DFT results

monoclinic PbSn3O4 in Cm, monoclinic by rev-vdW-DF2 → mh* (harmonic average over directions) 1.107 m_0
tetragonal Li4AgF5 in I4/mmm, tetragonal by DFT-PBE → mh* (harmonic average over directions) 0.995 m_0
orthorhombic Ca2ZrSnO6 in Pmm2, orthorhombic by revPBE (remark: doubtful) → mh* (harmonic average over directions) 1.649 m_0
hexagonal InGaS2 in P-6m2, hexagonal, +2% biaxial strain in the (0001) plane, other dimensions held by PBE+rVV10L → mh* (harmonic average over directions) 0.310 m_0
tetragonal CdSc2Te4 in I-4, tetragonal, -4.5% uniaxial strain along [001] by DFT-r2SCAN → mh* (harmonic average over directions) 1.784 m_0, strain energy Es 2.867 meV per atom, σ (uniaxial, tension positive) -0.478 GPa
rhombohedral Li2CdMn3O8 in R-3m, rhombohedral by DFT-PBE → mh* (harmonic average over directions) 1.690 m_0, Voigt–Reuss–Hill shear modulus 47.85 GPa, isotropic Young's modulus in the Voigt–Reuss–Hill (VRH) scheme 121.5 GPa, C11 222.8 GPa, C12 73.29 GPa, C13 30.58 GPa
rhombohedral InScZnO4 in R3m, rhombohedral by DFT (LDA) (remark: doubtful) → mh* (harmonic average over directions) 1.857 m_0
orthorhombic Zr3SiO8 in Immm, orthorhombic, on the lattice of Sn3SiO8 by DFT-r2SCAN → mh* (harmonic average over directions) 1.666 m_0
orthorhombic MgSiAs2 (magnesium silicon arsenide) in Pna21, orthorhombic by DFT-PBEsol → mh* (harmonic average over directions) 0.285 m_0, Voigt–Reuss–Hill shear modulus 26.55 GPa, isotropic Young's modulus in the Voigt–Reuss–Hill (VRH) scheme 69.73 GPa, Poisson's ratio (Hill) 0.313, polycrystalline longitudinal sound velocity 5.226 km s⁻¹
tetragonal SrLaGaO4 (strontium lanthanum gallate) in I4mm, tetragonal, -0.75% biaxial strain in the (110) plane by vdW-DF-cx (remark: doubtful) → mh* (harmonic average over directions) 2.232 m_0
orthorhombic Sr2BiTaO6 in Pmm2, orthorhombic by rev-vdW-DF2 (remark: doubtful) → mh* (harmonic average over directions) 1.160 m_0
triclinic CsSb2Se4 in P-1, triclinic, +3% biaxial strain in the (001) plane, other dimensions held by DFT-PBEsol → mh* (harmonic average over directions) 0.833 m_0, strain energy Es 7.982 meV per atom, mean biaxial stress (tension positive) 1.327 GPa
monoclinic K2Sn2Se5 in C2/c, monoclinic, +2% biaxial strain in the (010) plane, other dimensions held by DFT-PBEsol → mh* (harmonic average over directions) 0.964 m_0, strain energy Es 4.260 meV per atom, mean biaxial stress (tension positive) 1.137 GPa
monoclinic B3N2P in Cm, monoclinic, -1.2% uniaxial strain along [010] by DFT-PBEsol (remark: doubtful) → mh* (harmonic average over directions) 0.403 m_0
Mo4Se7Te in Cm, +1% uniaxial strain along [001] by r2SCAN+D3(BJ) → mh* (harmonic average over directions) 0.969 m_0, strain energy Es 0.984 meV per atom, σ (uniaxial, tension positive) 1.601 GPa
tetragonal Cd2PbSSe2 in I-4m2, tetragonal by revPBE+D3(BJ) (remark: doubtful) → mh* (harmonic average over directions) 0.400 m_0
trigonal BaBeSe2 in P3m1, trigonal by DFT-PBEsol → mh* (harmonic average over directions) 0.707 m_0
rhombohedral SrAl2ZrO6 in R32, rhombohedral by DFT-PBE (remark: doubtful) → mh* (harmonic average over directions) 1.957 m_0
orthorhombic Ge2CO6 in C222, orthorhombic, at 5 GPa by DFT-r2SCAN (remark: doubtful) → mh* (harmonic average over directions) 2.763 m_0
rhombohedral LiNbS3 in R3c, rhombohedral, +1% biaxial strain in the (0001) plane by DFT-PBE → mh* (harmonic average over directions) 0.828 m_0, strain energy Es 0.863 meV per atom, mean biaxial stress (tension positive) 0.871 GPa
monoclinic Y6ScInN8 in P2/m, monoclinic, -0.5% biaxial strain in the (001) plane by DFT-PBE → mh* (harmonic average over directions) 0.459 m_0, strain energy Es 0.890 meV per atom, mean biaxial stress (tension positive) -1.878 GPa
KYTi2O6 in P4/mmm by AM05 → mh* (harmonic average over directions) 1.411 m_0
trigonal Cd4SeTe3 in P3m1, trigonal by RPBE → mh* (harmonic average over directions) 0.155 m_0
monoclinic ZrSn3O8 in P2, monoclinic by DFT-PBE → mh* (harmonic average over directions) 2.898 m_0
tetragonal Ba2AlTaO6 (barium aluminum tantalate) in P4/mmm, tetragonal, +2% biaxial strain in the (100) plane by DFT (LDA) → mh* (harmonic average over directions) 1.418 m_0, strain energy Es 10.14 meV per atom, mean biaxial stress (tension positive) 6.558 GPa
BaSrTi2O6 in R3m, -1% biaxial strain in the (0001) plane by DFT-PBEsol (remark: doubtful) → mh* (harmonic average over directions) 1.121 m_0
tetragonal Pb2SnTiO6 in P4/mmm, tetragonal by LAK (remark: doubtful) → mh* (harmonic average over directions) 1.436 m_0
orthorhombic Cs2Pt3S2Se2 in Fmm2, orthorhombic, +2% biaxial strain in the (001) plane by DFT-PBE → mh* (harmonic average over directions) 1.292 m_0, strain energy Es 5.794 meV per atom, mean biaxial stress (tension positive) 1.512 GPa
tetragonal CdSnO2 in P4mm, tetragonal by LDA+U → mh* (harmonic average over directions) 0.708 m_0
monoclinic Mg2CdHgTe4 in Cm, monoclinic, +0.75% biaxial strain in the (001) plane by RPBE → mh* (harmonic average over directions) 0.255 m_0, strain energy Es 0.537 meV per atom, mean biaxial stress (tension positive) 0.300 GPa
orthorhombic BaSrZr2O6 in Amm2, orthorhombic, +2.4% uniaxial strain along [001], other dimensions held by DFT-r2SCAN (remark: doubtful) → mh* (harmonic average over directions) 1.420 m_0
SiO2 in I-4 by r2SCAN+D3(BJ) (remark: doubtful) → mh* (harmonic average over directions) 3.889 m_0